Simulation summary

Cd3TeSe2 (P3m1) by DFT-HSE06 → calculated minimum direct energy gap 0.97 eV
ScGaO3 (P63cm) by DFT-HSE06 → calculated energy band gap 4.99 eV
In5SbAs2P2 (C2), (101) surface by r2SCAN+rVV10 → surface formation energy 0.71 J/m2
Mg2Al4B2O11 (C2/c), (100) surface by DFT-r2SCAN (remark: perhaps lowered by a distortion) → surface formation energy 1.31 J/m2
Cr2Zr2SiO12 (C2/c) by DFT-r2SCAN → calculated energy band gap 2.08 eV
NiBi4 (P4/nbm) by r2SCAN+rVV10 → crystallographic density Dx 11.10 g/cc, E_hull (compound itself excluded from the hull) 98 meV atom⁻¹, atomisation energy per atom 2.92 eV per atom, N(EF) 0.49 per eV per atom
Nb2GaGe2Si (Pmma) by DFT-r2SCAN → formation energy from the elements -0.31 eV per atom
Pt2Zn (Pmma) by DFT-PBEsol → volume 14.4 Å³ per atom
LaThSe2 (R-3m) by DFT-r2SCAN → magnetic moment 0.00 μB/atom
Co2Mn3O8 (P4332) by r2SCAN+U → modulus of rigidity (G) 61 GPa, elastic modulus (E) 163 GPa
CaNi3Zn8 (C2) by DFT-r2SCAN → compression modulus 103 GPa
Mg4Ru3Pt9 (Pm-3m) by DFT-r2SCAN → modulus of rigidity (G) 86 GPa, elastic modulus (E) 226 GPa
NaCu3O4 (Pm-3n), (211) surface, slab: large by DFT-r2SCAN → fluorine adsorption energy calculated with the r²SCAN functional 0.25 eV
AgIrS2 (R-3m) by r2SCAN+rVV10 → crystallographic density Dx 7.81 g/cc, E_hull (compound itself excluded from the hull) 29 meV atom⁻¹, atomisation energy per atom 4.60 eV per atom
TaNb2O6 (P21/c), (100) surface by DFT-r2SCAN → WF 4.33 eV
InS (Pnnm) by DFT-r2SCAN → crystallographic density Dx 4.88 g/cc, E_hull (compound itself excluded from the hull) -37 meV atom⁻¹, atomisation energy per atom 3.37 eV per atom [measured: density 5.18 g/cm³]